Calculated properties

According to GW (G0W0@PBE), ZrSe2 (space group P4_2/nmc) has a calculated band gap of 0.9 eV. In experiments on ZrSe2 (P-3m1), the band gap is 1.2 eV.
According to HSE06@PBE, ZrSiC2 (space group P63mc) has a calculated band gap of 1.6 eV.
At the GGA-PBE level, PtNi3Ge4 (space group P4/mmm) shows a calculated band gap of 0.0 eV.
According to PBE0@PBE, cubic HfO2 (space group Fm-3m) has a calculated band gap of 6.4 eV. In experiments on HfO2 (phase not stated), the band gap is 5.6 eV.
According to HSE06@PBE, SnSi5C6 (space group P31m) has a calculated band gap of 3.4 eV.
According to r²SCAN, Ca2Y2CP2 (space group P-6m2) has a calculated band gap of 0.0 eV.
At the DFT-LDA level, VNiP (space group F-43m) (+2.4% [001]/[110] shear strain) shows a calculated band gap of 0.0 eV.
At the HSEsol level, ordered CdSe0.5Te0.5 (space group P-4m2) shows a calculated band gap of 1.3 eV.
At the HSE level, cotunnite-type MgH2 shows a calculated band gap of 2.8 eV.
According to PW91, NbW3 (space group Cmmm) (-3% equibiaxial strain in (001)) has a calculated band gap of 0.0 eV.
According to HSEsol, CdTe (space group I4/mmm) has a calculated band gap of 0.0 eV. Experiment gives CdTe (F-43m) a band gap of 1.45 eV (bulk).
At the HSE06@PBE level, In2SnO5 (space group Pnma) shows a calculated band gap of 2.4 eV.
At the GGA-PBEsol level, TiWAl4 (space group Amm2) (uniaxial strain ε = -1% along [001]) shows a calculated band gap of 0.0 eV.
At the HSE level, ZnGaAlSe4 (space group I-4) shows a calculated band gap of 3.0 eV.
According to r2SCAN+SOC, AgIn (space group C2/m) has a calculated band gap of 0.0 eV.
At the GGA-PBEsol level, CrMoN2 (space group R-3m) (on the lattice of TiMoN2) shows a calculated band gap of 0.0 eV.